Computed values

| Formula | System | Functional | Remark | Result |
|---|---|---|---|---|
| clean Mo(110) | O atom (bonded to C, and to Mo of the surface) of intact adsorbed tricarbonyl(1,3-cyclohexadiene)ruthenium, θ = 0.89 nm⁻² | PBEsol ΔSCF on r2SCAN+rVV10 geometries | its lab check passed, but had no case like this | O 1s BE (vs. EF, one-point calibration to experiment) 530.88 eV |
| α-cristobalite SiO2(101) surface with 4.9 single silanol groups per nm² | O atom (bonded to C and Ta; one of 5 alike) of intact adsorbed Ta(OEt)5, θ = 0.61 nm⁻² | r2SCAN ΔSCF on r2SCAN+rVV10 geometries | its lab check passed, but had no case like this | O 1s binding energy (referenced to the vacuum level of the adsorbate-free surface, calibrated to one measured line) 536.51 eV; O 1s chemical shift referenced to the substrate's own O 1s line -1.46 eV; initial-state O 1s chemical shift referenced to the substrate signal -0.59 eV; O 1s XPS shift due to final-state effects, measured from the substrate's own peak -0.87 eV |
| hydroxylated (001) face of anatase-phase TiO2 bearing 4.7 terminal OH groups per square nanometer | surface O atom (bonded to H and Ti, and to Ti of the adsorbate; donating an H bond to O; 0.2 Å below the adsorbate-free surface's top heavy atom) beside the adsorbed product of the step O-Ti(NMe2)3* + H2O → O-Ti(NMe2)2(OH)* + HNMe2 (earlier: Ti(NMe2)4 binds at O-H and loses NMe2 as HNMe2), θ = 0.78 nm⁻² | PBEsol ΔSCF on r2SCAN+rVV10 geometries | its lab check passed, but had no case like this; the real surface's full reconstruction is left out; the product may have lower forms | O 1s binding energy (referenced to the vacuum level of the adsorbate-free surface, calibrated to one measured line) 536.77 eV; O 1s chemical shift referenced to the substrate's own O 1s line 1.09 eV |
| amorphous Al2O3 with 7.2 OH per nm² | surface O atom (bonded to H and 2 Al; accepting an H bond from O, donating an H bond to Cl, donating an H bond to O; 2.5 Å below the adsorbate-free surface's top heavy atom) beside reacted ClF3 (split into ClFO (with O from the slab, with no bond to the surface) and 2 × F (on Al)), coverage 0.90 per nm² | HSE06 ΔSCF on r2SCAN+rVV10 geometries | its lab check passed, but had no case like this; one small patch, and a learned potential made the glass; the surface is metastable, as it has a lower form; other products may be lower | O 1s binding energy (referenced to the vacuum level of the adsorbate-free surface, calibrated to one measured line) 538.24 eV; O 1s chemical shift referenced to the substrate's own O 1s line 2.25 eV |
| Si(100)-(2×1), with one NH2 and one H on each dimer, and every NH2 on the same side of the row | O atom (in Cl2MoO; bonded to Mo) of reacted MoO2Cl2 (split into Cl2MoO (on N) and O (on Si)), coverage 0.85 per nm² | HSE06 ΔSCF on r2SCAN+rVV10 geometries | its lab check passed, but had no case like this; other products may be lower | O 1s binding energy (referenced to the vacuum level of the adsorbate-free surface, calibrated to one measured line) 534.68 eV |
| surface-hydroxylated m-HfO2(-111) (2.3 OH_t and 2.3 OH_br per nm²) | surface O atom (bonded to 2 Hf, and to Si of the adsorbate; 0.6 Å below the adsorbate-free surface's top heavy atom) beside intact adsorbed (3-aminopropyl)triethoxysilane, θ = 0.76 nm⁻² | HSE06 ΔSCF on r2SCAN+rVV10 geometries | its lab check passed, but had no case like this; partly dissociated, with a bond stretched by over 18%; a bond of the surface opens | O 1s binding energy (referenced to the vacuum level of the adsorbate-free surface, calibrated to one measured line) 535.55 eV; O 1s chemical shift referenced to the substrate's own O 1s line 0.35 eV |
| clean Cu(111) | O atom (in CO; bonded to C) of the adsorbed product of the step Mo(CO)6 → Mo(CO)5* + CO*, θ = 1.14 nm⁻² | RPBE ΔSCF on r2SCAN+rVV10 geometries | its lab check passed, but had no case like this; the product may have lower forms | O 1s BE (vs. EF, one-point calibration to experiment) 531.32 eV |
| amorphous HfO2 between TiN(001) electrodes | O atom (bonded to 1 Al at 1.84 Å and 2 Hf at 2.01 to 2.15 Å; bonded to the added Al; 4.4 Å into the amorphous HfO2 from the electrode's outer plane) at Al on N's site (2.6 Å into the amorphous HfO2 from the electrode's outer plane) in a stack | LAK ΔSCF on r2SCAN geometries | atoms' shifts narrowly missed their lab check; one small model of the interface; the stack has a lower, rebuilt form; includes a wider rearrangement of the stack; atoms move off their sites; the oxide's binding energies are probably too high | O 1s BE (vs. EF, calibrated to one measured line) 532.02 eV |
| bare Ir(111) | O atom (bonded to H and C, and to Ir of the surface) of intact adsorbed EtOH, coverage 0.98 per nm² | r2SCAN ΔSCF on r2SCAN+rVV10 geometries | - | O 1s BE (vs. EF, one-point calibration to experiment) 532.65 eV |
| non-crystalline InGaZnO4 carrying 6.9 OH per nm² of surface | surface O atom (bonded to H and In, and to Zr of the adsorbate; donating an H bond to O; level with the adsorbate-free surface's top heavy atom) beside the adsorbed product of the step O-ZrCl3* + H2O → O-ZrCl2(OH)* + HCl (earlier: ZrCl4 binds at O-H and loses Cl as HCl), θ = 0.86 nm⁻² | r2SCAN ΔSCF on r2SCAN+rVV10 geometries | its lab check passed, but had no case like this; one small patch, and a learned potential made the glass; the surface is metastable, as it has a lower form; the product may have lower forms | O 1s binding energy (referenced to the vacuum level of the adsorbate-free surface, calibrated to one measured line) 535.38 eV; O 1s chemical shift referenced to the substrate's own O 1s line 0.83 eV; initial-state O 1s chemical shift referenced to the substrate signal -0.08 eV; O 1s XPS shift due to final-state effects, measured from the substrate's own peak 0.91 eV |
| clean Ru(0001) | O atom (in C4H10AlO; bonded to C and Al, and to Ru of the surface) of reacted AlMe2(OiPr) (split into C4H10AlO (on Ru) and CH3 (on Ru)), θ = 0.99 nm⁻² | PBEsol ΔSCF on r2SCAN+rVV10 geometries | its lab check passed, but had no case like this; other products may be lower | O 1s BE (vs. EF, one-point calibration to experiment) 531.27 eV |
| gaseous tetrakis(tert-butoxo)titanium (Ti(OtBu)4) | O atom (bonded to C and Ti; one of 4 alike), isolated molecule | PBEsol ΔSCF on r2SCAN+rVV10 geometries | - | O 1s BE (vs. E_vac, one-point calibration to experiment) 536.28 eV; O 1s XPS peak shift in binding energy, referenced to O with 2 bonded H neighbours in H2O vapour -3.62 eV |
| amorphous HfO2 and amorphous SiO2 between TiN(001) electrodes with 1.7 more O per nm² | O atom (bonded to 1 H at 0.99 Å, 1 Si at 1.67 Å and 1 Ti at 2.19 Å; bonded to the added H; 2.1 Å into the amorphous SiO2 from the electrode's outer plane) at interstitial H (2.3 Å into the amorphous SiO2 from the electrode's outer plane) in a stack | LAK ΔSCF on r2SCAN geometries | atoms' shifts narrowly missed their lab check; one small model of the interface; the oxide's binding energies are probably too high | O 1s BE (vs. EF, calibrated to one measured line) 533.42 eV |
| hydroxylated monoclinic ZrO2(-111), with 4.5 bridging OH per nm² | surface O atom (bonded to 2 Zr; accepting an H bond from N; 0.4 Å below the adsorbate-free surface's top heavy atom) beside reacted HfCp(NMe2)3 (turned into C11H24HfN3 (with H from the slab, on O)), coverage 0.75 per nm² | PBEsol ΔSCF on r2SCAN+rVV10 geometries | its lab check passed, but had no case like this; other products may be lower | O 1s binding energy (referenced to the vacuum level of the adsorbate-free surface, calibrated to one measured line) 533.88 eV; O 1s chemical shift referenced to the substrate's own O 1s line -0.95 eV |
| hydroxylated wurtzite ZnO(0001), with 5.6 bridging OH per nm² | surface O atom (bonded to H and 2 Zn; accepting an H bond from O; 0.2 Å above the adsorbate-free surface's top heavy atom) beside the adsorbed product of the step O-H* + GaMe3 → O-GaMe2* + CH4, coverage 0.92 per nm² | PBEsol ΔSCF on r2SCAN+rVV10 geometries | its lab check passed, but had no case like this; the slab has an unscreened polarization field; the slab's own field lowers the top's lines by roughly 0.2 eV against the substrate's; the product may have lower forms | O 1s binding energy (referenced to the vacuum level of the adsorbate-free surface, calibrated to one measured line) 534.53 eV; O 1s chemical shift referenced to the substrate's own O 1s line 1.01 eV |
| HfO2 (amorphous) contacted on both sides by TaN(001) | O atom (bonded to 4 Hf at 2.12 to 2.29 Å; 4.1 Å into the amorphous HfO2 from the electrode's outer plane) in a stack | LAK ΔSCF on r2SCAN geometries | atoms' shifts narrowly missed their lab check; one small model of the interface; the oxide's binding energies are probably too high | O 1s BE (vs. EF, calibrated to one measured line) 531.67 eV |
| clean AlN(10-10) surface | O atom (bonded to H and C, and to Al of the surface) of intact adsorbed EtOH, θ = 1.08 nm⁻² | PBEsol ΔSCF on r2SCAN+rVV10 geometries | its lab check passed, but had no case like this; at best metastable, as a reacted form is lower | O 1s binding energy (referenced to the vacuum level of the adsorbate-free surface, calibrated to one measured line) 539.62 eV |
| adsorbate-free (111) surface of CoSi2 with Si/Co/Si as its top three atomic layers | O atom (in C2H3O; bonded to C, and to Si of the surface) of reacted acetic acid (split into C2H3O (on Co and Si) and OH (on Si)), θ = 0.91 nm⁻² | RPBE ΔSCF on r2SCAN+rVV10 geometries | its lab check passed, but had no case like this; other products may be lower | O 1s BE (vs. EF, one-point calibration to experiment) 531.71 eV |
| bare NiSi(010), in the setting Pnma, whose b is the shortest axis | O atom (in Cl3MoO; bonded to Mo, and to Si of the surface) of reacted MoOCl4 (split into Cl3MoO (on Ni and Si) and Cl (on Si)), coverage 0.89 per nm² | RPBE ΔSCF on r2SCAN+rVV10 geometries | its lab check passed, but had no case like this; the thin slab distorts; the surface is metastable, as it has a lower form; other products may be lower | O 1s BE (vs. EF, one-point calibration to experiment) 530.39 eV |
| (0001) surface of β-Si3N4 with NH2 and NH coverages of 6.0 and 6.0 nm⁻² | O atom (in CO; bonded to C; accepting an H bond from N) of reacted CO (turned into CH2NO (with NH2 from the slab, on Si)), θ = 0.67 nm⁻² | r2SCAN ΔSCF on r2SCAN+rVV10 geometries | its lab check passed, but had no case like this; other products may be lower; less sure, as electrons probably drifted into a level that the hole pulls down | O 1s binding energy (referenced to the vacuum level of the adsorbate-free surface, calibrated to one measured line) 534.83 eV |